{"compound": "BeSnSb2", "space_group": "I-42d", "method": "DFT-HSE06", "calculated band gap Eg [eV]": 0.56}
{"compound": "SnBeAg2S4", "space_group": "I-4", "method": "an optimally tuned hybrid with spin-orbit coupling", "calculated band gap Eg [eV]": 2.39}
{"compound": "HgCuSeCl", "space_group": "Pbam", "method": "DFT-HSE06", "calculated band gap Eg [eV]": 1.59}
{"compound": "double perovskite BiLaSr2O6", "method": "DFT-HSE06", "calculated band gap Eg [eV]": 3.53}
{"compound": "Sn2BeCaP4", "space_group": "I-4", "method": "B3LYP", "calculated band gap Eg [eV]": 1.82}
{"compound": "AlZn2O2N", "space_group": "Cmc21", "method": "HSEsol", "calculated band gap Eg [eV]": 3.30}
{"compound": "La4O4TeS2", "space_group": "Amm2", "method": "DFT-r2SCAN", "calculated band gap Eg [eV]": 1.98}
{"compound": "Pd5HfGe", "space_group": "P4/mmm", "method": "DFT-r2SCAN", "calculated band gap Eg [eV]": 0.00}